Computed values

When the aqueous cleavage of the Hf-O bond of Hf(OH)3-OZr(OH)3 (a cluster model of doped or mixed HfO2) by HCl (3 more waters included explicitly, 1 mol dm⁻³ etchant with its components already associated, metal first takes up the new ligand) is calculated with r²SCAN-D4/SMD//B3LYP-D4 (remark: this method missed its lab check; includes the metal's uptake of water; the metal may hold too few waters; forms with a further bridge, which can be much lower, were left out), the Gibbs energy change ΔG for forming the prereaction complex from the separated reactants at 25 °C is -98.2 kJ/mol, the first transition-state free energy referenced to the reactants at infinite separation (hafnium–chlorine bond formation, 25 °C) is -74.5 kJ/mol, the relative free energy of the pre-cleavage intermediate carrying a new non-aqua ligand on the metal (25 °C, sum of isolated reactants set to zero) is -118.3 kJ/mol, the relative free energy of TS2 at 25 °C (Hf-O cleavage, separated reactants taken as zero) is -48.1 kJ/mol and the Gibbs free energy of the product complex relative to the separated reactants at 25 °C is -89.1 kJ/mol.

We ran ωB97M-V/SMD//B3LYP-D4 on Si–O scission (cluster: Si(CH3)2(OH)-OSi(OH)3, model for: low-k SiCOH, etchant: aq. HF with H3O⁺) (explicit solvation by 3 extra waters, 1 molar etchant in preassociated form, direct channel, not via an adduct) (remark: this method missed its lab check) and found that its Gibbs energy change ΔG for forming the prereaction complex from the separated reactants at 25 °C is 15.2 kJ/mol, its free-energy barrier from the separated reactants at 25 °C for forming Si–F and breaking Si–O with 3 H transfers is 77.2 kJ/mol and its Gibbs free energy of the product complex relative to the separated reactants at 25 °C is 5.8 kJ/mol.

When Ge–Ge bond scission by OH⁻ in water for the germanium model cluster Ge(GeH3)(OH)2–GeH3 (extra explicit waters: 3, etchant: 1 M, mechanism: associative) is calculated with PBE0-D3(BJ)/SMD//B3LYP-D4 (remark: this method missed its lab check), the Gibbs energy change ΔG for forming the prereaction complex from the separated reactants at 25 °C is 9.6 kJ/mol, the first transition-state free energy with respect to infinitely separated reactants (germanium–oxygen bond formation and hydrogen transfer, 25 °C) is 41.4 kJ/mol, the relative Gibbs energy of intermediate 1 (adduct, 25 °C, separated reactants = 0) is 35.2 kJ/mol, the Gibbs free energy of TS2 (Ge–Ge bond cleavage) relative to the separated reactants at 25 °C is 61.8 kJ/mol, the Gibbs free energy change at 25 °C from the separated reactants to the second intermediate, with the bond broken and a new group bonded to the central atom is 50.4 kJ/mol and the free energy of the H-transfer transition state TS3 relative to the isolated reactants at 25 °C is 72.3 kJ/mol.

We ran ωB97M-V/C-PCM//B3LYP-D4 on the aqueous oxidation of the Si-H bond of SiH(SiH3)2-H (a cluster model of silicon) by H2O2 with F⁻ (3 further explicit waters, etchant at 1 mol/L, its parts already together, multistep oxidation) (remark: this method missed its lab check) and found that its Gibbs energy change ΔG for forming the prereaction complex from the separated reactants at 25 °C is 31.9 kJ/mol, its first transition-state free energy referenced to the reactants at infinite separation (silicon–fluorine bond formation, 25 °C) is 58.9 kJ/mol, its relative Gibbs energy of the intermediate adduct (25 °C, separated reactants taken as zero) is 49.3 kJ/mol, its free energy of the second transition state (H–O bond forming, Si–H and O–O bonds breaking, hydrogen transfer) with respect to the isolated reactants at 25 °C is 127.4 kJ/mol and its Gibbs free energy of the product complex relative to the separated reactants at 25 °C is -380.8 kJ/mol.

When the aqueous-phase Si-H cleavage reaction between HF and the Si(GeH3)(OH)2-H cluster representing SiGe (extra explicit waters: 3, etchant: 1 M, mechanism: associative) is calculated with ωB97M-V/SMD//B3LYP-D4 (remark: this method missed its lab check), the Gibbs energy change ΔG for forming the prereaction complex from the separated reactants at 25 °C is 19.5 kJ/mol, the G_rel of the 1st TS (Si–F formation with 2-fold H transfer, 25 °C, separated reactants as reference) is 50.7 kJ/mol, the relative Gibbs energy of the intermediate adduct (25 °C, separated reactants taken as zero) is 46.5 kJ/mol, the ΔG_TS2 (Si-H breaking + H transfer, T = 25 °C, relative to the free reactants) is 68.7 kJ/mol and the Gibbs free energy of the product complex relative to the separated reactants at 25 °C is -91.3 kJ/mol.

When the reaction of HCl with GeCl3–OGeH3 (model compound for GeO2) that cleaves the Ge–O linkage in aqueous solution (3 additional explicit water molecules, 1 M preassociated etchant, associative pathway) is calculated with r²SCAN-D4/SMD//B3LYP-D4 (remark: this method missed its lab check), the Gibbs energy change ΔG for forming the prereaction complex from the separated reactants at 25 °C is 29.0 kJ/mol, the first transition-state free energy referenced to the reactants at infinite separation (germanium–chlorine bond formation, 25 °C) is 46.1 kJ/mol, the relative Gibbs energy of intermediate 1 (adduct, 25 °C, separated reactants = 0) is 37.3 kJ/mol, the ΔG(separated reactants → TS2) at 25 °C (H transfer) is 40.4 kJ/mol, the ΔG of the second intermediate vs. separated reactants (adduct, 25 °C) is 46.6 kJ/mol and the Gibbs free energy of TS3 (Ge-O bond cleavage) relative to the separated reactants at 25 °C is 62.8 kJ/mol.

We ran ωB97M-V/SMD//B3LYP-D4 on the wet-etch step in which aqueous HF2⁻ and NH4⁺ together break the Si-O bond of the SiO2 model SiF3-OSiH3 (3 additional explicit water molecules, 1 M preassociated etchant, associative pathway) (remark: this method missed its lab check) and found that its Gibbs energy change ΔG for forming the prereaction complex from the separated reactants at 25 °C is 18.7 kJ/mol, its first transition-state free energy with respect to infinitely separated reactants (silicon–fluorine bond formation and hydrogen transfer, 25 °C) is 21.1 kJ/mol, its relative Gibbs energy of intermediate 1 (adduct, 25 °C, separated reactants = 0) is -19.3 kJ/mol, its relative Gibbs energy of TS2 at 25 °C (forming Si–F bond, 3 H transfers, separated reactants = 0) is 0.3 kJ/mol, its ΔG of the second intermediate vs. separated reactants (adduct, 25 °C) is -39.0 kJ/mol and its Gibbs free energy of TS3 (Si-O bond cleavage) relative to the separated reactants at 25 °C is -18.6 kJ/mol.

We ran r²SCAN-D4/SMD//B3LYP-D4 on the aqueous oxidation of the Si-Si bond of SiH(OH)-SiH2 in the ring SiH(OH)(SiH2)3 (a cluster model of amorphous silicon) by peracetic acid (stepwise oxidative pathway, 1 M etchant, 3 added explicit waters) (remark: this method missed its lab check) and found that its Gibbs energy change ΔG for forming the prereaction complex from the separated reactants at 25 °C is 20.4 kJ/mol, its relative Gibbs energy of the intermediate adduct (25 °C, separated reactants taken as zero) is 44.0 kJ/mol, its G_rel of TS2 (Si–O formation, Si–Si and O–O scission, 25 °C, zero at isolated reactants) is 38.7 kJ/mol and its Gibbs free energy of the product complex relative to the separated reactants at 25 °C is -526.8 kJ/mol.

We ran r²SCAN-D4/SMD//B3LYP-D4 on the aqueous oxidation of the Si-H bond of Si-H on the dimer of a nine-atom cage cut from Si(100) and capped with H (a cluster model of silicon) by HO2⁻ (stepwise oxidative pathway, 1 M etchant, 3 added explicit waters) (remark: this method missed its lab check) and found that its Gibbs energy change ΔG for forming the prereaction complex from the separated reactants at 25 °C is 16.9 kJ/mol, its first transition-state free energy referenced to the reactants at infinite separation (silicon–oxygen bond formation, 25 °C) is 29.7 kJ/mol, its relative Gibbs energy of the intermediate adduct (25 °C, separated reactants taken as zero) is 13.4 kJ/mol, its free energy of the second transition state (H–O bond forming, Si–H and O–O bonds breaking, hydrogen transfer) with respect to the isolated reactants at 25 °C is 36.2 kJ/mol and its Gibbs free energy of the product complex relative to the separated reactants at 25 °C is -410.2 kJ/mol.

When the aqueous cleavage of the In-O bond of In(OH)2(H2O)-OSn(OH)3 (a cluster model of an oxide of In, Ga, Zn or Sn, such as IGZO or ITO) by F⁻ (extra explicit waters: 3, etchant: 1 M, path: new group binds to the metal first) is calculated with LC-ωPBE-D3(BJ)/SMD//B3LYP-D4 (remark: this method missed its lab check; includes the metal's uptake of water; the metal may hold too few waters; forms with a further bridge, which can be much lower, were left out), the Gibbs energy change ΔG for forming the prereaction complex from the separated reactants at 25 °C is -74.3 kJ/mol, the first transition-state free energy referenced to the reactants at infinite separation (indium–fluorine bond formation, 25 °C) is -49.9 kJ/mol, the relative free energy of the pre-cleavage intermediate carrying a new non-aqua ligand on the metal (25 °C, sum of isolated reactants set to zero) is -86.7 kJ/mol, the relative free energy of TS2 at 25 °C (In-O cleavage, separated reactants taken as zero) is -54.1 kJ/mol and the Gibbs free energy of the product complex relative to the separated reactants at 25 °C is -68.6 kJ/mol.

When the aqueous cleavage of the Si-O bond of Si(OSiH3)2F-OSiH3 (a cluster model of SiO2) by HCl (3 further explicit waters, etchant at 1 mol/L, its parts already together, associative path) is calculated with LC-ωPBE-D3(BJ)/SMD//B3LYP-D4 (remark: this method missed its lab check), the Gibbs energy change ΔG for forming the prereaction complex from the separated reactants at 25 °C is 23.4 kJ/mol, the relative Gibbs energy of the intermediate adduct (25 °C, separated reactants taken as zero) is 78.3 kJ/mol, the Gibbs free energy of TS2 (Si–O bond cleavage with H transfer) relative to the separated reactants at 25 °C is 89.0 kJ/mol and the Gibbs free energy of the product complex relative to the separated reactants at 25 °C is 73.8 kJ/mol.

When the NH3-aided breaking of the Si-Si bond by H2O under aqueous conditions in silicon modeled as the cluster SiH2(SiH3)-SiH3 (extra explicit waters: 3, etchant: 1 M, mechanism: associative) is calculated with ωB97M-V/SMD//B3LYP-D4 (remark: this method missed its lab check), the Gibbs energy change ΔG for forming the prereaction complex from the separated reactants at 25 °C is 28.8 kJ/mol, the first transition-state free energy referenced to the reactants at infinite separation (silicon–oxygen bond formation, 25 °C) is 79.5 kJ/mol, the relative Gibbs energy of intermediate 1 (adduct, 25 °C, separated reactants = 0) is 74.2 kJ/mol, the Gibbs free energy of TS2 (Si–Si bond cleavage) relative to the separated reactants at 25 °C is 85.0 kJ/mol, the Gibbs free energy change at 25 °C from the separated reactants to the second intermediate, with the bond broken and a new group bonded to the central atom is 74.4 kJ/mol and the free energy of the H-transfer transition state TS3 relative to the isolated reactants at 25 °C is 76.6 kJ/mol.

We ran LC-ωPBE-D3(BJ)/SMD//B3LYP-D4 on the aqueous oxidation of the Ga-P bond of GaCl2(H2O)-PH2 (a cluster model of GaP) by Br2 (3 further explicit waters, etchant at 1 mol/L, multistep oxidation) (remark: this method missed its lab check; includes the metal's uptake of water; the metal may hold too few waters) and found that its Gibbs energy change ΔG for forming the prereaction complex from the separated reactants at 25 °C is -3.2 kJ/mol, its Gibbs energy of the first transition state relative to the separated reactants (P-Br forms and Br-Br breaks, 25 °C) is 34.9 kJ/mol, its Gibbs energy of the intermediate relative to the separated reactants (with the bond whole and no new group other than water on the metal after the oxidant has split, 25 °C) is -158.0 kJ/mol and its Gibbs free energy of the product complex relative to the separated reactants at 25 °C is -257.1 kJ/mol.

We ran PBE0-D3(BJ)/SMD//B3LYP-D4 on the aqueous oxidation of the Si-Si bond of SiH(OH)-Si on an edge of a ten-atom cage cut from silicon and capped with H, as on a (100) face (a cluster model of silicon) by peracetic acid (stepwise oxidative pathway, 1 M etchant, 3 added explicit waters) (remark: this method missed its lab check) and found that its Gibbs energy change ΔG for forming the prereaction complex from the separated reactants at 25 °C is 10.4 kJ/mol, its G_rel of the 1st TS (Si–O formation with 3-fold H transfer, 25 °C, separated reactants as reference) is 73.7 kJ/mol, its relative Gibbs energy of the intermediate adduct (25 °C, separated reactants taken as zero) is 46.0 kJ/mol, its Gibbs energy of the second transition state relative to the separated reactants (2 Si-O bonds form, Si-Si breaks and O-O breaks, 25 °C) is 73.4 kJ/mol and its Gibbs free energy of the product complex relative to the separated reactants at 25 °C is -468.6 kJ/mol.

When the aqueous oxidation of the Si-H bond of SiH(GeH3)F-H (a cluster model of SiGe) by peracetic acid (3 further explicit waters, etchant at 1 mol/L, multistep oxidation) is calculated with ωB97M-V/SMD//B3LYP-D4 (remark: this method missed its lab check), the Gibbs energy change ΔG for forming the prereaction complex from the separated reactants at 25 °C is 22.0 kJ/mol, the first transition-state free energy with respect to infinitely separated reactants (silicon–oxygen bond formation and hydrogen transfer, 25 °C) is 37.7 kJ/mol, the relative Gibbs energy of the intermediate adduct (25 °C, separated reactants taken as zero) is 37.6 kJ/mol, the free energy of the second transition state (H–O bond forming, Si–H and O–O bonds breaking, hydrogen transfer) with respect to the isolated reactants at 25 °C is 90.4 kJ/mol and the Gibbs free energy of the product complex relative to the separated reactants at 25 °C is -426.3 kJ/mol.

When aqueous-phase Si–O bond scission by HF + H3O⁺ in the SiO2 model cluster Si(OSiH3)2(OH)-OH (3 additional explicit water molecules, 1 M preassociated etchant, associative pathway) is calculated with ωB97M-V/C-PCM//B3LYP-D4 (remark: this method missed its lab check), the Gibbs energy change ΔG for forming the prereaction complex from the separated reactants at 25 °C is 24.5 kJ/mol, the first transition-state free energy with respect to infinitely separated reactants (silicon–fluorine bond formation and hydrogen transfer, 25 °C) is 78.1 kJ/mol, the relative Gibbs energy of intermediate 1 (adduct, 25 °C, separated reactants = 0) is 55.2 kJ/mol, the ΔG of the second intermediate vs. separated reactants (adduct, 25 °C) is 39.3 kJ/mol, the free energy of adduct intermediate IM3 with respect to the isolated reactants at 25 °C is 32.4 kJ/mol and the Gibbs free energy of the fourth intermediate (adduct) relative to the separated reactants at 25 °C is 23.0 kJ/mol.